Relaxed structures from a DFT study of H2Se adsorbed on bare C54-TiSi2(001)

They can include metastable forms and reference structures, such as a clean host or a free molecule. Learned potentials proposed many of the starting structures, and made any amorphous part.

A slab (H2SeSi64Ti32), relaxed in r2SCAN+rVV10 with the first 48 atoms held:
99
Lattice="12.5473 0 0 -1.763 12.492 0 0 0 23" pbc="T T F"
Si 4.962 0.254 5
Ti 2.242 0.781 5
Si 12.07 1.307 5
Si 9.447 1.816 5
Ti 6.727 2.342 5
Si 4.008 2.869 5
Si 1.384 3.377 5
Ti 11.212 3.904 5
Si 8.493 4.43 5
Si 5.869 4.939 5
Ti 3.15 5.465 5
Si 0.43 5.992 5
Si 10.354 6.5 5
Ti 7.635 7.027 5
Si 4.915 7.553 5
Si 2.292 8.062 5
Ti -0.428 8.588 5
Si 9.4 9.115 5
Si 6.776 9.623 5
Ti 4.057 10.15 5
Si 1.337 10.676 5
Si -1.286 11.184 5
Ti 8.542 11.711 5
Si 5.822 12.238 5
Ti 0 0 7.127
Si 9.828 0.527 7.127
Si 7.204 1.035 7.127
Ti 4.485 1.562 7.127
Si 1.765 2.088 7.127
Si 11.689 2.596 7.127
Ti 8.97 3.123 7.127
Si 6.25 3.65 7.127
Si 3.627 4.158 7.127
Ti 0.907 4.684 7.127
Si 10.735 5.211 7.127
Si 8.112 5.719 7.127
Ti 5.392 6.246 7.127
Si 2.673 6.773 7.127
Si 0.049 7.281 7.127
Ti 9.877 7.808 7.127
Si 7.157 8.334 7.127
Si 4.534 8.842 7.127
Ti 1.815 9.369 7.127
Si -0.905 9.896 7.127
Si 9.019 10.404 7.127
Ti 6.299 10.931 7.127
Si 3.58 11.457 7.127
Si 0.956 11.965 7.127
Ti 6.277 0.001 9.247
Ti 2.696 3.124 9.247
Ti -0.88 6.247 9.246
Ti 8.086 9.368 9.246
Si 3.538 0.577 9.29
Si 0.907 1.079 9.274
Si 8.065 2.055 9.261
Si 5.429 2.543 9.289
Si -0.034 3.694 9.31
Si 9.88 4.196 9.257
Ti 7.179 4.685 9.35
Si 4.482 5.181 9.26
Si 1.851 5.668 9.293
Si 8.933 6.825 9.289
Si 6.298 7.319 9.261
Ti 3.603 7.809 9.348
Si 0.905 8.3 9.263
Si 10.822 8.789 9.287
Si 5.353 9.948 9.291
Si 2.724 10.44 9.262
Ti 0.026 10.929 9.342
Si 9.882 11.419 9.259
Si 7.244 11.912 9.29
Ti 10.756 1.563 9.351
Si 11.27 0.019 11.387
Ti 8.598 0.732 11.384
Si 3.167 1.932 11.442
Si 10.229 3.095 11.379
Si 7.713 3.162 11.397
Ti 5.041 3.866 11.385
Ti 9.337 5.516 11.389
Si 6.657 6.215 11.393
Si 4.142 6.29 11.393
Ti 1.444 6.983 11.393
Ti 5.758 8.64 11.39
Si 3.072 9.33 11.394
Si 0.557 9.42 11.394
Ti 10.414 10.095 11.389
Ti 2.179 11.758 11.396
Si -0.517 12.421 11.389
Si 5.852 1.18 11.469
Ti 0.384 2.383 11.454
Si 2.281 4.319 11.459
Si -0.47 5.088 11.478
Si 11.242 7.441 11.459
Si 8.502 8.184 11.468
Si 7.673 10.542 11.472
Si 4.918 11.314 11.471
Se 0.513 2.318 14.17
H 0.269 3.741 14.465
H 11.689 1.979 14.604

A slab (H2SeSi64Ti32), relaxed in r2SCAN+rVV10 with the first 48 atoms held:
99
Lattice="12.5473 0 0 -1.763 12.492 0 0 0 23" pbc="T T F"
Si 4.962 0.254 5
Ti 2.242 0.781 5
Si 12.07 1.307 5
Si 9.447 1.816 5
Ti 6.727 2.342 5
Si 4.008 2.869 5
Si 1.384 3.377 5
Ti 11.212 3.904 5
Si 8.493 4.43 5
Si 5.869 4.939 5
Ti 3.15 5.465 5
Si 0.43 5.992 5
Si 10.354 6.5 5
Ti 7.635 7.027 5
Si 4.915 7.553 5
Si 2.292 8.062 5
Ti -0.428 8.588 5
Si 9.4 9.115 5
Si 6.776 9.623 5
Ti 4.057 10.15 5
Si 1.337 10.676 5
Si -1.286 11.184 5
Ti 8.542 11.711 5
Si 5.822 12.238 5
Ti 0 0 7.127
Si 9.828 0.527 7.127
Si 7.204 1.035 7.127
Ti 4.485 1.562 7.127
Si 1.765 2.088 7.127
Si 11.689 2.596 7.127
Ti 8.97 3.123 7.127
Si 6.25 3.65 7.127
Si 3.627 4.158 7.127
Ti 0.907 4.684 7.127
Si 10.735 5.211 7.127
Si 8.112 5.719 7.127
Ti 5.392 6.246 7.127
Si 2.673 6.773 7.127
Si 0.049 7.281 7.127
Ti 9.877 7.808 7.127
Si 7.157 8.334 7.127
Si 4.534 8.842 7.127
Ti 1.815 9.369 7.127
Si -0.905 9.896 7.127
Si 9.019 10.404 7.127
Ti 6.299 10.931 7.127
Si 3.58 11.457 7.127
Si 0.956 11.965 7.127
Ti 6.271 0 9.247
Ti 2.698 3.124 9.246
Ti -0.883 6.246 9.245
Ti 8.088 9.369 9.248
Si 3.539 0.581 9.29
Si 0.901 1.072 9.259
Ti 10.758 1.563 9.339
Si 8.061 2.052 9.262
Si 5.431 2.544 9.291
Si -0.038 3.702 9.288
Si 9.879 4.191 9.264
Ti 7.181 4.684 9.348
Si 4.486 5.173 9.261
Si 1.852 5.666 9.289
Si 8.934 6.824 9.292
Si 6.301 7.313 9.261
Si 0.903 8.301 9.259
Si 10.818 8.799 9.31
Si 5.355 9.949 9.289
Si 2.72 10.439 9.261
Si 9.879 11.413 9.274
Si 7.249 11.912 9.292
Ti 3.604 7.808 9.351
Ti 0.028 10.929 9.35
Si 11.297 0.07 11.389
Ti 8.607 0.736 11.396
Ti 0.366 2.393 11.392
Si 10.229 3.071 11.395
Si 7.714 3.163 11.393
Ti 5.026 3.853 11.39
Ti 9.344 5.513 11.393
Si 6.644 6.203 11.394
Si 4.131 6.279 11.393
Ti 1.45 6.978 11.387
Ti 5.744 8.628 11.385
Si 3.067 9.332 11.395
Si 0.55 9.4 11.388
Ti 2.186 11.762 11.385
Si -0.487 12.469 11.383
Si 5.868 1.178 11.472
Si 3.11 1.951 11.472
Si 2.276 4.306 11.467
Si -0.456 5.052 11.459
Si 11.261 7.41 11.47
Si 8.489 8.172 11.458
Ti 10.402 10.102 11.458
Si 7.634 10.556 11.453
Si 4.935 11.312 11.468
Se 10.412 9.873 14.174
H 9.449 10.928 14.531
H -1.019 10.733 14.618

A slab (H2SeSi64Ti32), relaxed in r2SCAN+rVV10 with the first 48 atoms held:
99
Lattice="12.5473 0 0 -1.763 12.492 0 0 0 23" pbc="T T F"
Si 4.962 0.254 5
Ti 2.242 0.781 5
Si 12.07 1.307 5
Si 9.447 1.816 5
Ti 6.727 2.342 5
Si 4.008 2.869 5
Si 1.384 3.377 5
Ti 11.212 3.904 5
Si 8.493 4.43 5
Si 5.869 4.939 5
Ti 3.15 5.465 5
Si 0.43 5.992 5
Si 10.354 6.5 5
Ti 7.635 7.027 5
Si 4.915 7.553 5
Si 2.292 8.062 5
Ti -0.428 8.588 5
Si 9.4 9.115 5
Si 6.776 9.623 5
Ti 4.057 10.15 5
Si 1.337 10.676 5
Si -1.286 11.184 5
Ti 8.542 11.711 5
Si 5.822 12.238 5
Ti 0 0 7.127
Si 9.828 0.527 7.127
Si 7.204 1.035 7.127
Ti 4.485 1.562 7.127
Si 1.765 2.088 7.127
Si 11.689 2.596 7.127
Ti 8.97 3.123 7.127
Si 6.25 3.65 7.127
Si 3.627 4.158 7.127
Ti 0.907 4.684 7.127
Si 10.735 5.211 7.127
Si 8.112 5.719 7.127
Ti 5.392 6.246 7.127
Si 2.673 6.773 7.127
Si 0.049 7.281 7.127
Ti 9.877 7.808 7.127
Si 7.157 8.334 7.127
Si 4.534 8.842 7.127
Ti 1.815 9.369 7.127
Si -0.905 9.896 7.127
Si 9.019 10.404 7.127
Ti 6.299 10.931 7.127
Si 3.58 11.457 7.127
Si 0.956 11.965 7.127
Ti 6.277 0.001 9.247
Ti 2.697 3.122 9.245
Ti -0.879 6.247 9.245
Ti 8.085 9.367 9.245
Si 3.533 0.579 9.291
Si 0.907 1.078 9.279
Ti 10.756 1.562 9.349
Si 8.064 2.054 9.262
Si 5.431 2.543 9.288
Si -0.032 3.693 9.314
Si 9.881 4.192 9.261
Ti 7.18 4.684 9.349
Si 4.482 5.181 9.259
Si 1.851 5.667 9.293
Si 8.933 6.826 9.288
Si 6.298 7.318 9.261
Ti 3.603 7.808 9.347
Si 0.906 8.3 9.264
Si 10.821 8.789 9.286
Si 5.352 9.948 9.29
Si 2.724 10.44 9.262
Ti 0.026 10.931 9.344
Si 9.886 11.416 9.255
Si 7.244 11.912 9.291
Si 11.253 0.008 11.373
Ti 8.595 0.731 11.387
Si 3.166 1.934 11.448
Si 10.242 3.095 11.392
Si 7.724 3.167 11.395
Ti 5.042 3.866 11.384
Ti 9.333 5.518 11.388
Si 6.652 6.211 11.393
Si 4.138 6.29 11.392
Ti 1.44 6.978 11.393
Ti 5.757 8.638 11.389
Si 3.069 9.328 11.394
Si 0.556 9.418 11.397
Ti 10.416 10.095 11.389
Ti 2.176 11.756 11.395
Si -0.527 12.423 11.398
Si 5.846 1.181 11.466
Ti 0.378 2.386 11.456
Si 2.29 4.32 11.454
Si -0.49 5.092 11.481
Si 11.242 7.442 11.458
Si 8.502 8.183 11.464
Si 7.672 10.536 11.474
Si 4.916 11.315 11.471
Se 0.01 2.244 14.167
H -0.029 3.685 14.47
H 1.405 2.162 14.633

A slab (H2SeSi64Ti32), relaxed in r2SCAN+rVV10 with the first 48 atoms held:
99
Lattice="12.5473 0 0 -1.763 12.492 0 0 0 23" pbc="T T F"
Si 4.962 0.254 5
Ti 2.242 0.781 5
Si 12.07 1.307 5
Si 9.447 1.816 5
Ti 6.727 2.342 5
Si 4.008 2.869 5
Si 1.384 3.377 5
Ti 11.212 3.904 5
Si 8.493 4.43 5
Si 5.869 4.939 5
Ti 3.15 5.465 5
Si 0.43 5.992 5
Si 10.354 6.5 5
Ti 7.635 7.027 5
Si 4.915 7.553 5
Si 2.292 8.062 5
Ti -0.428 8.588 5
Si 9.4 9.115 5
Si 6.776 9.623 5
Ti 4.057 10.15 5
Si 1.337 10.676 5
Si -1.286 11.184 5
Ti 8.542 11.711 5
Si 5.822 12.238 5
Ti 0 0 7.127
Si 9.828 0.527 7.127
Si 7.204 1.035 7.127
Ti 4.485 1.562 7.127
Si 1.765 2.088 7.127
Si 11.689 2.596 7.127
Ti 8.97 3.123 7.127
Si 6.25 3.65 7.127
Si 3.627 4.158 7.127
Ti 0.907 4.684 7.127
Si 10.735 5.211 7.127
Si 8.112 5.719 7.127
Ti 5.392 6.246 7.127
Si 2.673 6.773 7.127
Si 0.049 7.281 7.127
Ti 9.877 7.808 7.127
Si 7.157 8.334 7.127
Si 4.534 8.842 7.127
Ti 1.815 9.369 7.127
Si -0.905 9.896 7.127
Si 9.019 10.404 7.127
Ti 6.299 10.931 7.127
Si 3.58 11.457 7.127
Si 0.956 11.965 7.127
Si 0.891 8.306 9.249
Ti 8.091 9.37 9.239
Si 2.749 10.404 9.249
Ti 6.269 0.005 9.255
Si 3.554 0.534 9.266
Si 0.903 1.039 9.263
Si 8.059 2.064 9.264
Si 5.424 2.56 9.314
Si -0.026 3.709 9.291
Si 9.871 4.196 9.261
Ti 7.182 4.698 9.336
Si 4.485 5.205 9.273
Si 1.849 5.693 9.27
Ti 11.664 6.245 9.25
Si 8.93 6.824 9.293
Si 6.304 7.321 9.262
Ti 3.603 7.822 9.272
Si 10.821 8.794 9.296
Si 5.359 9.939 9.293
Ti 0.029 10.917 9.304
Si 9.873 11.414 9.26
Si 7.238 11.918 9.296
Ti 10.763 1.559 9.352
Ti 2.696 3.119 9.444
Si 4.084 6.42 11.34
Si 11.288 0.03 11.394
Ti 8.579 0.745 11.395
Si 5.733 1.236 11.439
Ti 0.346 2.366 11.356
Si 10.219 3.082 11.38
Si 7.69 3.187 11.378
Ti 9.346 5.514 11.398
Si 6.643 6.197 11.385
Ti 1.425 7.02 11.378
Si 8.488 8.17 11.447
Ti 5.783 8.641 11.413
Si 3.085 9.213 11.366
Si 0.55 9.463 11.356
Ti 10.393 10.089 11.403
Si 4.95 11.278 11.426
Ti 2.202 11.673 11.353
Si -0.482 12.388 11.373
Ti 5.02 3.917 11.46
Si 2.305 4.571 11.549
Si -0.417 5.022 11.459
Si 11.247 7.43 11.452
Si 7.671 10.568 11.451
Si 3.082 1.654 11.591
H 2.78 1.97 13.045
Se 3.601 4.08 13.737
H 3.819 5.525 13.99

A slab (H2SeSi64Ti32), relaxed in rev-vdW-DF2 with the first 48 atoms held:
99
Lattice="12.6175 0 0 -1.7729 12.5619 0 0 0 23.1288" pbc="T T F"
Si 4.99 0.255 5.028
Ti 2.255 0.785 5.028
Si 12.138 1.314 5.028
Si 9.5 1.826 5.028
Ti 6.765 2.355 5.028
Si 4.03 2.885 5.028
Si 1.392 3.396 5.028
Ti 11.275 3.926 5.028
Si 8.541 4.455 5.028
Si 5.902 4.967 5.028
Ti 3.168 5.496 5.028
Si 0.432 6.026 5.028
Si 10.412 6.536 5.028
Ti 7.678 7.066 5.028
Si 4.942 7.595 5.028
Si 2.305 8.107 5.028
Ti -0.43 8.636 5.028
Si 9.453 9.166 5.028
Si 6.814 9.677 5.028
Ti 4.08 10.207 5.028
Si 1.344 10.736 5.028
Si -1.293 11.247 5.028
Ti 8.59 11.777 5.028
Si 5.855 12.306 5.028
Ti 0 0 7.167
Si 9.883 0.53 7.167
Si 7.244 1.041 7.167
Ti 4.51 1.571 7.167
Si 1.775 2.1 7.167
Si 11.755 2.611 7.167
Ti 9.02 3.141 7.167
Si 6.285 3.67 7.167
Si 3.647 4.181 7.167
Ti 0.912 4.71 7.167
Si 10.795 5.24 7.167
Si 8.157 5.751 7.167
Ti 5.422 6.281 7.167
Si 2.688 6.811 7.167
Si 0.049 7.322 7.167
Ti 9.932 7.852 7.167
Si 7.197 8.381 7.167
Si 4.559 8.892 7.167
Ti 1.825 9.421 7.167
Si -0.91 9.951 7.167
Si 9.069 10.462 7.167
Ti 6.334 10.992 7.167
Si 3.6 11.521 7.167
Si 0.961 12.032 7.167
Ti 6.313 0 9.299
Si 3.565 0.576 9.34
Si 0.908 1.077 9.326
Si 8.114 2.073 9.313
Si 5.454 2.56 9.338
Ti 2.712 3.141 9.301
Si 9.93 4.214 9.31
Si 4.511 5.215 9.313
Si 1.854 5.704 9.342
Ti -0.887 6.282 9.298
Si 8.989 6.861 9.339
Si 6.33 7.352 9.313
Si 0.914 8.354 9.315
Si 10.876 8.843 9.336
Ti 8.132 9.421 9.299
Si 5.39 10 9.34
Si 2.736 10.492 9.315
Si 9.941 11.489 9.311
Si 7.279 11.982 9.339
Ti 10.817 1.572 9.396
Si -0.028 3.714 9.358
Ti 7.218 4.711 9.394
Ti 3.623 7.852 9.393
Ti 0.026 10.991 9.385
Ti 8.642 0.745 11.437
Si 10.295 3.097 11.446
Ti 5.057 3.891 11.438
Ti 9.399 5.541 11.444
Ti 1.444 7.031 11.447
Ti 5.797 8.679 11.444
Ti 10.465 10.159 11.444
Si 11.333 0.04 11.452
Si 5.878 1.194 11.532
Si 3.194 1.927 11.504
Ti 0.393 2.39 11.498
Si 7.749 3.199 11.461
Si 2.264 4.358 11.518
Si -0.458 5.112 11.544
Si 6.701 6.229 11.459
Si 4.155 6.341 11.46
Si 11.291 7.491 11.521
Si 8.565 8.222 11.531
Si 3.095 9.36 11.46
Si 0.551 9.494 11.459
Si 7.693 10.614 11.531
Si 4.968 11.367 11.532
Ti 2.205 11.817 11.451
Si -0.504 12.474 11.457
Se 0.569 2.316 14.206
H 0.32 3.751 14.525
H 11.807 1.97 14.671

A slab (H2SeSi64Ti32), relaxed in vdW-DF2 with the first 48 atoms held:
99
Lattice="12.8861 0 0 -1.8106 12.8293 0 0 0 23.621" pbc="T T F"
Si 5.096 0.261 5.135
Ti 2.303 0.802 5.135
Si 12.396 1.342 5.135
Si 9.702 1.865 5.135
Ti 6.909 2.405 5.135
Si 4.116 2.946 5.135
Si 1.421 3.468 5.135
Ti 11.515 4.009 5.135
Si 8.722 4.55 5.135
Si 6.028 5.072 5.135
Ti 3.235 5.613 5.135
Si 0.442 6.154 5.135
Si 10.634 6.676 5.135
Ti 7.841 7.217 5.135
Si 5.048 7.757 5.135
Si 2.354 8.28 5.135
Ti -0.44 8.82 5.135
Si 9.654 9.361 5.135
Si 6.959 9.883 5.135
Ti 4.166 10.424 5.135
Si 1.373 10.964 5.135
Si -1.321 11.486 5.135
Ti 8.773 12.027 5.135
Si 5.979 12.568 5.135
Ti 0 0 7.319
Si 10.093 0.541 7.319
Si 7.399 1.063 7.319
Ti 4.606 1.604 7.319
Si 1.813 2.144 7.319
Si 12.005 2.666 7.319
Ti 9.212 3.207 7.319
Si 6.419 3.749 7.319
Si 3.725 4.27 7.319
Ti 0.931 4.811 7.319
Si 11.025 5.352 7.319
Si 8.331 5.873 7.319
Ti 5.538 6.415 7.319
Si 2.745 6.956 7.319
Si 0.05 7.478 7.319
Ti 10.144 8.019 7.319
Si 7.35 8.559 7.319
Si 4.656 9.081 7.319
Ti 1.864 9.622 7.319
Si -0.929 10.163 7.319
Si 9.262 10.685 7.319
Ti 6.469 11.226 7.319
Si 3.677 11.766 7.319
Si 0.982 12.288 7.319
Si 10.051 4.329 9.421
Si 2.719 10.74 9.433
Si 3.6 0.64 9.469
Ti 11.02 1.623 9.525
Si 8.247 2.193 9.531
Si 5.625 2.603 9.52
Si 0.128 3.708 9.517
Si 4.714 5.307 9.456
Si 1.738 5.912 9.481
Si 9.146 7.052 9.471
Si 6.436 7.43 9.546
Ti 3.675 8.036 9.524
Si 0.896 8.601 9.527
Si 11.161 9.015 9.518
Si 5.629 10.137 9.503
Si 10.254 11.717 9.459
Si 7.276 12.332 9.473
Si 0.903 1.023 9.562
Ti 2.775 3.248 9.572
Ti 7.397 4.803 9.586
Ti 11.963 6.373 9.585
Ti 8.297 9.663 9.578
Ti 0.056 11.207 9.571
Ti 4.612 12.802 9.583
Si 11.343 3.717 11.364
Si 3.392 5.946 11.371
Si 8.913 12.344 11.372
Si 3.917 10.061 11.458
Ti 8.498 0.726 11.631
Ti 5.118 3.965 11.619
Ti 9.588 5.692 11.569
Ti 1.16 7.151 11.639
Ti 6.163 8.844 11.633
Ti 10.641 10.361 11.62
Ti 2.233 12.113 11.563
Si 3.35 1.772 11.691
Ti 0.615 2.372 11.723
Si 6.611 6.239 11.72
Si 8.868 8.161 11.692
Si 1.268 9.721 11.748
Si -0.723 12.581 11.686
Si 5.814 1.469 11.779
Si 8.639 3.295 11.755
Si 11.345 7.875 11.774
Si 2.617 3.888 12.491
Si 8.159 10.28 12.524
Si 12.044 5.771 12.59
Si 4.692 12.163 12.558
H 11.536 1.34 14.296
Se 0.008 1.942 14.451
H 12.295 3.259 14.841

A slab (H2SeSi64Ti32), relaxed in optB88-vdW with the first 48 atoms held:
99
Lattice="12.6778 0 0 -1.7814 12.6219 0 0 0 23.2392" pbc="T T F"
Si 5.014 0.257 5.052
Ti 2.265 0.789 5.052
Si 12.195 1.321 5.052
Si 9.545 1.835 5.052
Ti 6.797 2.366 5.052
Si 4.05 2.899 5.052
Si 1.398 3.412 5.052
Ti 11.329 3.945 5.052
Si 8.581 4.476 5.052
Si 5.93 4.99 5.052
Ti 3.183 5.522 5.052
Si 0.434 6.054 5.052
Si 10.462 6.568 5.052
Ti 7.714 7.1 5.052
Si 4.966 7.632 5.052
Si 2.316 8.146 5.052
Ti -0.433 8.677 5.052
Si 9.498 9.21 5.052
Si 6.847 9.723 5.052
Ti 4.099 10.256 5.052
Si 1.351 10.787 5.052
Si -1.299 11.3 5.052
Ti 8.631 11.833 5.052
Si 5.883 12.365 5.052
Ti 0 0 7.201
Si 9.93 0.532 7.201
Si 7.279 1.046 7.201
Ti 4.532 1.578 7.201
Si 1.783 2.11 7.201
Si 11.811 2.623 7.201
Ti 9.063 3.156 7.201
Si 6.315 3.688 7.201
Si 3.665 4.201 7.201
Ti 0.916 4.733 7.201
Si 10.847 5.265 7.201
Si 8.196 5.779 7.201
Ti 5.448 6.311 7.201
Si 2.701 6.843 7.201
Si 0.049 7.357 7.201
Ti 9.98 7.889 7.201
Si 7.231 8.421 7.201
Si 4.581 8.934 7.201
Ti 1.834 9.466 7.201
Si -0.914 9.999 7.201
Si 9.113 10.512 7.201
Ti 6.364 11.045 7.201
Si 3.617 11.576 7.201
Si 0.966 12.089 7.201
Ti 6.343 0.004 9.336
Ti 2.723 3.153 9.334
Si 9.972 4.231 9.348
Ti -0.888 6.315 9.336
Ti 8.169 9.461 9.336
Si 9.994 11.547 9.349
Si 3.575 0.591 9.372
Si 0.908 1.09 9.369
Ti 10.868 1.579 9.435
Si 8.158 2.078 9.357
Si 5.483 2.565 9.366
Si -0.025 3.735 9.408
Si 4.538 5.243 9.352
Si 1.863 5.722 9.389
Si 9.03 6.9 9.367
Si 6.354 7.394 9.356
Ti 3.641 7.89 9.437
Si 0.925 8.388 9.358
Si 10.931 8.876 9.364
Si 5.418 10.055 9.384
Si 2.741 10.542 9.352
Ti 0.026 11.043 9.446
Si 7.308 12.033 9.385
Ti 7.253 4.734 9.453
Ti 8.666 0.726 11.474
Ti 0.402 2.413 11.543
Si 10.388 3.148 11.491
Si 7.844 3.192 11.518
Ti 5.117 3.911 11.458
Ti 9.414 5.566 11.465
Si 4.149 6.336 11.511
Si 6.685 6.287 11.516
Ti 1.446 7.044 11.483
Ti 5.833 8.744 11.478
Si 0.61 9.511 11.516
Si 3.148 9.452 11.51
Ti 10.544 10.207 11.463
Ti 2.174 11.876 11.47
Si -0.576 12.552 11.507
Si 9.551 12.62 11.502
Si 5.864 1.221 11.578
Si 3.244 1.942 11.556
Si 2.332 4.311 11.607
Si 11.311 7.558 11.563
Si 8.639 8.233 11.576
Si 7.81 10.566 11.645
Si 4.912 11.512 11.642
Si -0.525 5.231 11.652
Se 0.53 2.357 14.265
H 0.191 3.776 14.561
H 11.845 1.932 14.704

A slab (H2SeSi64Ti32), relaxed in RPBE with the first 48 atoms held:
99
Lattice="12.7079 0 0 -1.7856 12.6519 0 0 0 23.2944" pbc="T T F"
Si 5.026 0.257 5.064
Ti 2.271 0.791 5.064
Si 12.225 1.324 5.064
Si 9.568 1.839 5.064
Ti 6.813 2.372 5.064
Si 4.059 2.906 5.064
Si 1.402 3.42 5.064
Ti 11.355 3.954 5.064
Si 8.602 4.487 5.064
Si 5.944 5.002 5.064
Ti 3.19 5.535 5.064
Si 0.435 6.069 5.064
Si 10.486 6.583 5.064
Ti 7.733 7.117 5.064
Si 4.978 7.65 5.064
Si 2.321 8.165 5.064
Ti -0.433 8.698 5.064
Si 9.52 9.232 5.064
Si 6.863 9.746 5.064
Ti 4.109 10.28 5.064
Si 1.354 10.813 5.064
Si -1.302 11.327 5.064
Ti 8.651 11.861 5.064
Si 5.896 12.395 5.064
Ti 0 0 7.218
Si 9.954 0.534 7.218
Si 7.296 1.048 7.218
Ti 4.542 1.582 7.218
Si 1.788 2.115 7.218
Si 11.839 2.629 7.218
Ti 9.085 3.163 7.218
Si 6.33 3.697 7.218
Si 3.673 4.211 7.218
Ti 0.919 4.744 7.218
Si 10.872 5.278 7.218
Si 8.216 5.792 7.218
Ti 5.461 6.326 7.218
Si 2.707 6.86 7.218
Si 0.05 7.374 7.218
Ti 10.003 7.908 7.218
Si 7.249 8.441 7.218
Si 4.592 8.955 7.218
Ti 1.838 9.489 7.218
Si -0.917 10.023 7.218
Si 9.134 10.537 7.218
Ti 6.38 11.071 7.218
Si 3.626 11.604 7.218
Si 0.968 12.118 7.218
Ti 6.357 0 9.361
Si 3.583 0.582 9.408
Si 0.915 1.092 9.396
Si 8.168 2.086 9.379
Si 5.497 2.577 9.408
Ti 2.732 3.164 9.364
Si -0.033 3.738 9.436
Si 10.007 4.243 9.375
Si 4.541 5.251 9.379
Si 1.873 5.744 9.411
Ti -0.892 6.327 9.36
Si 9.049 6.911 9.41
Si 6.378 7.407 9.379
Si 0.918 8.413 9.38
Si 10.958 8.904 9.407
Ti 8.19 9.488 9.361
Si 5.423 10.074 9.41
Si 2.757 10.569 9.38
Si 10.008 11.57 9.376
Si 7.335 12.066 9.409
Ti 10.893 1.583 9.461
Ti 7.271 4.745 9.46
Ti 3.649 7.908 9.46
Ti 0.025 11.071 9.453
Si 11.409 0.032 11.526
Ti 8.697 0.748 11.524
Si 10.366 3.12 11.52
Si 7.806 3.213 11.534
Ti 5.093 3.919 11.522
Ti 9.47 5.579 11.528
Si 6.75 6.284 11.533
Si 4.188 6.377 11.535
Ti 1.451 7.081 11.529
Ti 5.843 8.743 11.529
Si 3.117 9.439 11.533
Si 0.556 9.552 11.532
Ti 10.535 10.232 11.528
Ti 2.222 11.903 11.534
Si -0.512 12.575 11.528
Si 5.913 1.206 11.605
Si 3.225 1.938 11.579
Ti 0.402 2.411 11.61
Si 2.281 4.396 11.59
Si -0.456 5.143 11.614
Si 11.369 7.546 11.596
Si 8.632 8.278 11.604
Si 7.746 10.693 11.605
Si 5.005 11.446 11.605
Se 0.607 2.322 14.399
H 0.365 3.749 14.738
H 11.949 1.974 14.892

The free adsorbate (H2Se), relaxed in optB88-vdW:
3
H2Se
Se 0.009 0.691 0.058
H -1.052 -0.329 -0.058
H 1.043 -0.361 -0.001

A slab (H2SeSi64Ti32), relaxed in rev-vdW-DF2 with the first 48 atoms held:
99
Lattice="12.6175 0 0 -1.7729 12.5619 0 0 0 23.1288" pbc="T T F"
Si 4.99 0.255 5.028
Ti 2.255 0.785 5.028
Si 12.138 1.314 5.028
Si 9.5 1.826 5.028
Ti 6.765 2.355 5.028
Si 4.03 2.885 5.028
Si 1.392 3.396 5.028
Ti 11.275 3.926 5.028
Si 8.541 4.455 5.028
Si 5.902 4.967 5.028
Ti 3.168 5.496 5.028
Si 0.432 6.026 5.028
Si 10.412 6.536 5.028
Ti 7.678 7.066 5.028
Si 4.942 7.595 5.028
Si 2.305 8.107 5.028
Ti -0.43 8.636 5.028
Si 9.453 9.166 5.028
Si 6.814 9.677 5.028
Ti 4.08 10.207 5.028
Si 1.344 10.736 5.028
Si -1.293 11.247 5.028
Ti 8.59 11.777 5.028
Si 5.855 12.306 5.028
Ti 0 0 7.167
Si 9.883 0.53 7.167
Si 7.244 1.041 7.167
Ti 4.51 1.571 7.167
Si 1.775 2.1 7.167
Si 11.755 2.611 7.167
Ti 9.02 3.141 7.167
Si 6.285 3.67 7.167
Si 3.647 4.181 7.167
Ti 0.912 4.71 7.167
Si 10.795 5.24 7.167
Si 8.157 5.751 7.167
Ti 5.422 6.281 7.167
Si 2.688 6.811 7.167
Si 0.049 7.322 7.167
Ti 9.932 7.852 7.167
Si 7.197 8.381 7.167
Si 4.559 8.892 7.167
Ti 1.825 9.421 7.167
Si -0.91 9.951 7.167
Si 9.069 10.462 7.167
Ti 6.334 10.992 7.167
Si 3.6 11.521 7.167
Si 0.961 12.032 7.167
Si 3.586 0.529 9.297
Si 0.914 1.068 9.321
Si 8.096 2.08 9.308
Si -0.037 3.73 9.33
Si 9.925 4.205 9.326
Si 4.503 5.225 9.33
Si 1.836 5.744 9.307
Ti 11.715 6.294 9.296
Si 8.985 6.853 9.341
Si 6.33 7.344 9.306
Si 0.897 8.369 9.309
Si 10.872 8.857 9.339
Ti 8.136 9.426 9.297
Si 5.401 9.98 9.332
Si 2.748 10.468 9.312
Si 9.935 11.495 9.31
Si 7.278 11.989 9.333
Ti 4.544 12.549 9.285
Ti 10.818 1.581 9.406
Si 5.467 2.562 9.397
Ti 2.704 3.139 9.37
Ti 7.221 4.687 9.425
Ti 3.616 7.861 9.353
Ti 0.024 10.998 9.396
Ti 8.612 0.754 11.428
Ti 0.364 2.396 11.419
Si 2.107 4.528 11.412
Si 6.698 6.205 11.415
Si 4.123 6.444 11.439
Ti 1.413 7.063 11.447
Si 0.563 9.523 11.444
Ti 10.455 10.172 11.447
Ti 2.254 11.807 11.416
Si 11.328 0.05 11.454
Si 5.931 1.098 11.545
Si 3.326 1.817 11.511
Si 10.229 3.061 11.48
Si -0.49 5.057 11.513
Ti 9.428 5.555 11.454
Si 11.3 7.51 11.514
Si 8.587 8.218 11.511
Ti 5.826 8.663 11.456
Si 3.126 9.301 11.454
Si 7.675 10.641 11.52
Si 5.01 11.289 11.479
Si -0.513 12.509 11.486
Si 7.66 3.209 11.565
Ti 4.936 3.959 11.554
H 3.815 2.81 12.711
Se 6.556 3.999 13.706
H 6.383 2.595 14.21
